Computed values

1. Al/Ni-terminated NiAl(110) slab with adsorbed Al(iPr-amd)(C2H5)2, iPr-amd: N,N'-diisopropylacetamidinate: rev-vdW-DF2 maximum Al-C bond length within the adsorbate 2.37 angstrom, d_max(C-C) within the adsorbate 1.54 angstrom, maximum Al-N bond length within the adsorbate 1.95 angstrom, maximum C-N bond length within the adsorbate 1.46 angstrom